Computed values

Fe4Mn3 (100) (space group C2/m), 8.0 Å thick film; DFT-PBEsol; density of states within about 0.2 eV of the Fermi level: 1.282 states/eV per atom; spin polarisation near the Fermi level: 41.51 %; largest spin moment on one atom: 2.533 μB
AgCsS3Te (space group P2_1/c); DFT-HSE06 (remark: doubtful: it includes the strain energy of another functional's geometry); formation energy: -0.5 eV/atom
CdPb2S6Sn3 (space group P-1), neutral tin interstitial (Sn_i), supercell size: 36 atoms; DFT-PBEsol; largest shift of a host atom: 0.960 Å
NbO10Ta2V (space group Amm2), neutral vacancy on the oxygen sublattice (v_O) (site 2 of 6), supercell size: 28 atoms; DFT-r2SCAN (remark: doubtful); calculated widest gap near the Fermi level: 1.723 eV
CV3 (010) (space group Pnma), 16.4 Å thick film; DFT-HSE06; calculated band gap: 0.0 eV
AuCaIn2 (001) (space group Cmcm), 11.3 Å thick film; HISS+SOC; work function: 4.2 eV
LaY2In3 (space group P4/mmm); DFT-PBEsol (remark: without LO-TO splitting); highest zone-center phonon: 150 cm-1
LaPdAuSn2 (space group P-1), neutral La-on-Pd antisite, 30-atom cell, from the pure elements; DFT-PBEsol; formation energy: 2.7 eV
S4Se4TaW3 (space group Cm), selenium-site antimony (SbSe) (site 1 of 4), doped with 25% antimony; r²SCAN+D3(BJ); density of states within about 0.4 eV of the Fermi level: 0.229 states/eV per atom
AlLaMgNi, film with its surfaces parallel to the (110) planes, around 8 Å in thickness, indices relative to the ordered structure's axes; DFT-PBEsol; work function: 4.0 eV
AgCu2 (space group Fd-3m), neutral silver antisite on the copper site (AgCu), supercell size: 48 atoms; r²SCAN+SOC; density of states within about 0.4 eV of the Fermi level: 0.276 states/eV per atom
WTiMo2Te8 (space group P-6m2); DFT-HSE06; density of states within about 0.4 eV of the Fermi level: 0.120 states/eV per atom